## gaseous Ru(EtCp)Et(CO), name: carbonyl(ethyl)(ethylcyclopentadienyl)ruthenium
G0W0@ωB97X-D3(BJ)//ωB97X-D3(BJ) results
remark: not checked against measurements
binding energy of occupied level 19 (counted from the highest, with levels of like energy grouped): 18.2 eV
binding energy of occupied level 20 (counted from the highest, with levels of like energy grouped): 19.8 eV
binding energy of occupied level 21 (counted from the highest, with levels of like energy grouped): 20.5 eV
binding energy of occupied level 22 (counted from the highest, with levels of like energy grouped): 22.6 eV
binding energy of occupied level 23 (counted from the highest, with levels of like energy grouped): 24.1 eV
binding energy of occupied level 24 (counted from the highest, with levels of like energy grouped): 24.7 eV

## gaseous Co(iPr-amd), name: (N,N'-diisopropylacetamidinato)cobalt
G0W0@ωB97X-D3(BJ)//ωB97X-D3(BJ) results
remark: not checked against measurements
binding energy of occupied level 19 (counted from the highest, with levels of like energy grouped): 12.5 eV
binding energy of occupied level 20 (counted from the highest, with levels of like energy grouped): 13.4 eV
binding energy of occupied level 21 (counted from the highest, with levels of like energy grouped): 13.6 eV
binding energy of occupied level 22 (counted from the highest, with levels of like energy grouped): 14.0 eV
binding energy of occupied level 23 (counted from the highest, with levels of like energy grouped): 14.4 eV
binding energy of occupied level 24 (counted from the highest, with levels of like energy grouped): 15.0 eV

## gaseous YH(NEtMe)2, name: bis(ethylmethylamido)hydridoyttrium
G0W0@ωB97X-D3(BJ)//ωB97X-D3(BJ) results
remark: not checked against measurements
binding energy of occupied level 19 (counted from the highest, with levels of like energy grouped): 23.8 eV
binding energy of occupied level 20 (counted from the highest, with levels of like energy grouped): 26.7 eV
binding energy of occupied level 21 (counted from the highest, with levels of like energy grouped): 31.6 eV

## gaseous Pt(CO)2(SMe2), name: dicarbonyl(dimethyl sulfide)platinum
G0W0@ωB97X-D3(BJ)//ωB97X-D3(BJ) results
remark: not checked against measurements
binding energy of occupied level 19 (counted from the highest, with levels of like energy grouped): 23.5 eV
binding energy of occupied level 20 (counted from the highest, with levels of like energy grouped): 25.8 eV
binding energy of occupied level 21 (counted from the highest, with levels of like energy grouped): 34.1 eV

## gaseous Co(CO)(NO)(SMe2), name: carbonyl(dimethyl sulfide)(nitrosyl)cobalt
G0W0@ωB97X-D3(BJ)//ωB97X-D3(BJ) results
remark: not checked against measurements; spin-contaminated
binding energy of occupied level 19 (counted from the highest, with levels of like energy grouped): 15.2 eV
binding energy of occupied level 20 (counted from the highest, with levels of like energy grouped): 15.4 eV
binding energy of occupied level 21 (counted from the highest, with levels of like energy grouped): 15.5 eV
binding energy of occupied level 22 (counted from the highest, with levels of like energy grouped): 15.5 eV
binding energy of occupied level 23 (counted from the highest, with levels of like energy grouped): 15.6 eV
binding energy of occupied level 24 (counted from the highest, with levels of like energy grouped): 16.1 eV

## gaseous Ir(MeCp)(cod), name: (1,5-cyclooctadiene)(methylcyclopentadienyl)iridium
G0W0@ωB97X-D3(BJ)//ωB97X-D3(BJ) results
remark: not checked against measurements
binding energy of occupied level 19 (counted from the highest, with levels of like energy grouped): 15.0 eV
binding energy of occupied level 20 (counted from the highest, with levels of like energy grouped): 16.1 eV
binding energy of occupied level 21 (counted from the highest, with levels of like energy grouped): 16.7 eV
binding energy of occupied level 22 (counted from the highest, with levels of like energy grouped): 16.9 eV
binding energy of occupied level 23 (counted from the highest, with levels of like energy grouped): 17.7 eV
binding energy of occupied level 24 (counted from the highest, with levels of like energy grouped): 17.8 eV

## gaseous Y(NH2)(OiPr)2, name: amidodiisopropoxoyttrium
G0W0@ωB97X-D3(BJ)//ωB97X-D3(BJ) results
remark: not checked against measurements
binding energy of occupied level 19 (counted from the highest, with levels of like energy grouped): 32.4 eV

## gaseous Ni(OMe), name: methoxonickel
G0W0@ωB97X-D3(BJ)//ωB97X-D3(BJ) results
remark: not checked against measurements
binding energy of occupied level 19 (counted from the highest, with levels of like energy grouped): 29.1 eV